crystal; space group; system; method; result
VSi₂ (vanadium disilicide); P6₂22, no. 180; interstitial F, most stable site, F next to 1 Si and 2 V; DFT-r2SCAN; "shortest F-Si distance 1.70 Å; shortest F-V distance 1.99 Å; distance of F from the nearest ideal Si site 1.15 Å"
IrSi (iridium monosilicide); Pnma, no. 62; F interstitial migration, at rest F takes a site of Si and pushes that atom out, at the highest saddle for diffusion in three dimensions, F next to 2 Si and 3 Ir; DFT-r2SCAN; "shortest F-Si distance 2.03 Å; shortest F-Ir distance 2.15 Å; distance of F from the nearest ideal Ir site 1.64 Å; length of F's hop 1.52 Å"